Computed values

r²SCAN+SOC predicts that Ga4AlPSb4 (R3m) has a density of states within about 0.4 eV of the Fermi level of 0.032 states/eV per atom.
r²SCAN+SOC predicts that Zr on the Sc site in discandium carbide (P-3m1) (1 of 18 replaced) has a density of states within about 0.4 eV of the Fermi level of 0.756 states/eV per atom.
DFT-PBEsol predicts that Ba2TiFeO6 (Fm-3m) has a density of states within about 0.4 eV of the Fermi level of 0.347 states/eV per atom and a spin polarisation near the Fermi level of -75.76 %.
DFT-PBEsol gives Se on the C site in hexagonal tungsten carbide (1 of 18 replaced) a density of states within about 0.4 eV of the Fermi level of 0.124 states/eV per atom.
HSE12s predicts that Mn on the Cu site in Ca2YCu2 (P4/mbm) (1 of 12 replaced) has a density of states within about 0.4 eV of the Fermi level of 0.624 states/eV per atom, a spin polarisation near the Fermi level of -3.03 % and a largest spin moment on one atom of 4.696 μB.
HSE03 gives Au on the Pt site (site 2 of 2) in V5Pt4Pd (P4/mmm) (dopant: Au, 25%) a density of states within about 0.4 eV of the Fermi level of 0.576 states/eV per atom.
DFT-PBEsol gives Cd2SnGeAs4 (I-42m) a density of states within about 0.4 eV of the Fermi level of 0.162 states/eV per atom.
DFT (r2SCAN) gives Li substituting for Ga in B2 CoGa (Pm-3m) (1 in 16) a density of states within about 0.4 eV of the Fermi level of 0.430 states/eV per atom.
MS1 gives V3Cr2 (I4/mmm) a density of states within about 0.4 eV of the Fermi level of 1.200 states/eV per atom.
DFT-PBEsol predicts that Pd2CuIn4 (R-3m) has a density of states within about 0.4 eV of the Fermi level of 0.428 states/eV per atom.
DFT (r2SCAN) predicts that a neutral native Pb interstitial in PuPb2 (I41/amd) (24-atom supercell) has a density of states within about 0.4 eV of the Fermi level of 1.159 states/eV per atom, a spin polarisation near the Fermi level of 56.02 %, a net spin moment of the cell of 43.7 μB and a largest spin moment on one atom of 5.334 μB.
r²SCAN+SOC predicts that a neutral Sb-on-In antisite in Ti5In2Sb (I4/mmm) (32-atom supercell) has a density of states within about 0.4 eV of the Fermi level of 0.750 states/eV per atom.
r²SCAN+SOC gives Sc8AsP3Sb4 (I4/mmm) a density of states within about 0.4 eV of the Fermi level of 0.132 states/eV per atom and an energy of mixing from Sc2AsSb and Sc2PSb in the P4/mmm structure of -0.395 meV/atom.
DFT-PBEsol predicts that Cu on the Ag site in Ti2AgAl3 (C2/m) (1 of 6 replaced) has a density of states within about 0.4 eV of the Fermi level of 0.526 states/eV per atom.
HISS predicts that a neutral missing Al atom in EuGa2Al2 (I4/mmm) (25-atom supercell) has a density of states within about 0.4 eV of the Fermi level of 0.215 states/eV per atom, a spin polarisation near the Fermi level of 5.20 %, a net spin moment of the cell of 35.15 μB and a largest spin moment on one atom of 6.981 μB.
DFT (r2SCAN) predicts that Hf substituting for Ta (site 1 of 4) in Ta8Nb2C5 (P-1) (1 in 16) has a density of states within about 0.4 eV of the Fermi level of 0.272 states/eV per atom.